Ag3Se2TaTe2 (#35) was studied in r²SCAN+rVV10, where its vibrational free energy (50 K) equals 21 meV/atom, its vibrational free energy (100 K) equals 13 meV/atom, its vibrational free energy (200 K) equals -16 meV/atom, its vibrational free energy (298 K) equals -56 meV/atom, its vibrational free energy (600 K) equals -223 meV/atom and its vibrational free energy (1000 K) equals -504 meV/atom.